Simulation summary

1. tetragonal Ni$_{2}$MnGa [I4/mmm, tetragonal]: r2SCAN meta-GGA (remark: without LO-TO splitting) ω$_{max}$(Γ) 269 cm^-1
2. orthorhombic CsCdP$_{3}$O$_{9}$ [Pnma, orthorhombic]: r2SCAN meta-GGA (remark: without LO-TO splitting) ω$_{max}$(Γ) 1354 cm^-1
3. double perovskite Ca$_{2}$ScTaO$_{6}$: r2SCAN meta-GGA (remark: without LO-TO splitting) ω$_{max}$(Γ) 812 cm^-1
4. monoclinic FeRuO$_{4}$ [P2$_{1}$/c, monoclinic]: r²SCAN+U (remark: without LO-TO splitting) ω$_{max}$(Γ) 757 cm^-1
5. monoclinic Ba$_{2}$Bi$_{2}$O$_{2}$Te$_{3}$ [C2/m, monoclinic]: r²SCAN+rVV10 (remark: without LO-TO splitting) ω$_{max}$(Γ) 509 cm^-1
6. monoclinic SrSnS$_{2}$ [P2$_{1}$/c, monoclinic]: r²SCAN+rVV10 (remark: without LO-TO splitting) ω$_{max}$(Γ) 284 cm^-1
7. triclinic Ho$_{2}$Zn(SO$_{4}$)$_{2}$(TeO$_{3}$)$_{2}$ [P$\bar{1}$, triclinic]: r2SCAN meta-GGA (remark: without LO-TO splitting) ω$_{max}$(Γ) 1165 cm^-1
8. Y2BeO4 [Pnma]: r2SCAN meta-GGA (remark: without LO-TO splitting) ω$_{max}$(Γ) 1083 cm^-1
9. TiFeRuSi [F-43m]: r2SCAN meta-GGA (remark: without LO-TO splitting) ω$_{max}$(Γ) 323 cm^-1
10. triclinic AgCo$_{2}$F$_{6}$ [P$\bar{1}$, triclinic]: r²SCAN+U (remark: without LO-TO splitting) ω$_{max}$(Γ) 432 cm^-1
11. hexagonal Ba$_{3}$InCl$_{3}$F$_{6}$ [P6$_{3}$/m, hexagonal]: r2SCAN meta-GGA (remark: without LO-TO splitting) ω$_{max}$(Γ) 460 cm^-1
12. orthorhombic Sm(SeO$_{3}$)Cl [Pnma, orthorhombic]: r2SCAN meta-GGA (remark: without LO-TO splitting) ω$_{max}$(Γ) 872 cm^-1
13. tetragonal ZnNiMnO$_{4}$ [P4$_{1}$22, tetragonal]: r²SCAN+U (remark: without LO-TO splitting) ω$_{max}$(Γ) 692 cm^-1
14. rhombohedral K$_{4}$PtAs$_{2}$ [R$\bar{3}$m, rhombohedral]: r²SCAN+rVV10 (remark: without LO-TO splitting) ω$_{max}$(Γ) 268 cm^-1
15. trigonal AgMoTeO$_{6}$ [P$\bar{3}$1c, trigonal]: r2SCAN meta-GGA (remark: without LO-TO splitting) ω$_{max}$(Γ) 673 cm^-1
16. triclinic FeGeF$_{6}$ [P$\bar{1}$, triclinic]: r²SCAN+U (remark: without LO-TO splitting) ω$_{max}$(Γ) 651 cm^-1